DFT results

Compound & Space group & Method & Result \\
\hline
Ba$_3$Pd$_2$As$_4$ & C2/m & r2SCAN+rVV10 & average Ba Bader charge 1.31 e; average Pd Bader charge -0.54 e; average As Bader charge -0.71 e \\
CsFePO$_4$·6H$_2$O & Imm2 & r2SCAN+U & average Cs Bader charge 0.92 e; average Fe Bader charge 1.57 e; average H Bader charge 0.65 e; average P Bader charge 3.86 e; average O Bader charge -1.41 e \\
Sr$_3$GaN$_3$ & Pnma & r²SCAN & average Sr Bader charge 1.40 e; average Ga Bader charge 1.28 e; average N Bader charge -1.83 e \\
FeNi$_2$Zn & I4/mmm & r²SCAN & average Fe Bader charge 0.43 e; average Ni Bader charge -0.30 e; average Zn Bader charge 0.17 e \\